Simulation summary

Compound	Space group	System	Theory	Remark	Result
monoclinic ordered Cs₀.₆Rb₀.₄I (100)	C2/m	15.3 Å film	r2SCAN meta-GGA	-	electron affinity χ 1.49 eV
hexagonal Au₂Ga₂Sn (0001)	P6₃/mmc	6.4 Å film	r2SCAN+SOC	doubtful	WF 4.36 eV
orthorhombic ordered Mg₀.₂Cd₀.₄Hg₀.₄Te (010)	Imm2	6.9 Å film	HSE06 hybrid DFT	-	⟨dNN⟩ 2.781 angstrom; slab thickness between the outermost nuclei 5.029 angstrom; minimum distance between any two atoms 2.733 angstrom
monoclinic In₂Sb₄Te₉	Cm	ultrathin sheet, 2 layers	HSE06+D3	doubtful	conduction-band effective mass 0.38 m0
orthorhombic HfSnS₃Se	Imm2	Br_{S} (site 1 of 3), 1 in 12	r2SCAN meta-GGA	-	unit-cell parameter a 7.389 angstrom; cell length b 7.485 angstrom; c 10.88 angstrom; average of the 3 shortest interatomic distances from the doping site 2.901 angstrom; volume change per atom 2.294 %
Ni3Ti-type TiPt₃ (0001)	-	11.2 Å film	r2SCAN meta-GGA	-	surface formation energy 1.98 J/m2
SrPdTe	I41md	(110) surface, 18.8 Å film	SCAN+rVV10	-	ionisation energy 3.72 eV
Mg2CdHgTe4	P3m1	(11-20) surface, 6.9 Å film	r2SCAN meta-GGA	-	surface formation energy 0.28 J/m2
VMo2TaS8	P3m1	neutral S vacancy (site 6 of 8), 36-atom cell	rVV10	doubtful	spin polarization P close to the Fermi level -16.01 %; M_tot per cell 3.692 μB
Cd2SnO4	C2/m	-	r2SCAN meta-GGA	-	mh* (harmonic average over directions) 1.537 m0
rhombohedral NaIrPb₂O₆	R3	neutral Hᵢ, 40-atom cell, from the pure elements	DFT (PBEsol)	-	E_form -0.83 eV
KPrO2	R-3m	-	r2SCAN meta-GGA	-	net spin moment 0.50 μB/atom